HfTiTa2Pt2S12 (P1) by rev-vdW-DF2 (remark: doubtful: it relaxed to a cell whose proportions differ from the given one's by over 8%) -> E_form -1.03 eV atom⁻¹
cadmium zinc telluride (Cd3Zn2Te5) (Cm, monoclinic) by r2SCAN -> average volume per atom 32.4 Å3/atom
niobium molybdenum sulfide (NbMo3S8) (Cm, monoclinic), sheet, 1-layer slab by r2SCAN+D3(BJ) -> cleaving energy 0.49 J/m2
geikielite (MgTiO3), beryllium-on-magnesium substitution (Be_Mg), sublattice concentration 1/8 by HSE06 -> calculated largest energy gap near the Fermi level 5.159 eV, calculated E_LUMO − E_HOMO 5.159 eV; vs observed: undoped MgTiO3 (geikielite, R-3): band gap 3.7 eV
FePtNi3 (Cm) by EAM (force field) -> average volume per atom 11.7 Å3/atom
W3S4Te2 (Cm, monoclinic), arsenic-on-tellurium substitution (As_Te) (site 1 of 2), sublattice concentration 1/6 by rVV10 -> energy of substitution 0.36 eV
In3NP2 (Cmc21, orthorhombic), (110) surface plane, 3.8 Å thick by HSE06 -> calculated bandgap energy 2.83 eV
Ga3PAs2 (Pm) by r2SCAN -> Voigt–Reuss–Hill shear modulus 51.05 GPa, E_VRH 125.6 GPa, Poisson's ratio ν_H in the Hill approximation 0.230, hardness (Vickers, empirical estimate) 7.709 GPa, longitudinal sound speed in the polycrystalline material 5.431 km/s, polycrystalline transverse sound velocity 3.216 km/s
Ti-Ni-Au compound Ti3Ni2Au3 (P-62m, hexagonal), tantalum-on-titanium substitution (Ta_Ti), sublattice concentration 1/9 by PET-OMAD-S (machine-learned potential) -> energy of substitution 0.77 eV
Y-Pt-Zn compound Y3PtZn2 (P-3m1, trigonal) by HSEsol -> density of states within about 0.4 eV of the Fermi energy 0.471 states/eV per atom
calcium zinc germanide (Ca5Zn4Ge), (110) film, approximately 10 Å thick, indexed in the ordered unit cell, with Mg on the outermost Ca sites by HSE06 -> work function 3.64 eV
LaPtI (P-3m1) by PET-MAD-S 1.6+D3(BJ) (machine-learned potential) (remark: doubtful: it relaxed to a cell whose proportions differ from the given one's by over 8%) -> average volume per atom 32.1 Å3/atom
CsKCl2F2 (I4mm, tetragonal), barium-on-cesium substitution (Ba_Cs), sublattice concentration 1/5 by r2SCAN -> energy of substitution -3.99 eV
Mg4Cu5Zn (P4/mmm) by PBEsol -> density of states within about 0.4 eV of the Fermi energy 0.282 states/eV per atom
W2MoS5Te (P3m1, trigonal), arsenic-on-sulfur substitution (As_S) (site 2 of 5), sublattice concentration 1/20 by r2SCAN+D3(BJ) -> energy of substitution 1.92 eV
orthorhombic LuFeO3 (Pnma), (100) surface, 11.0 Å film by HSE12s -> largest atomic spin magnetic moment 4.275 μ_B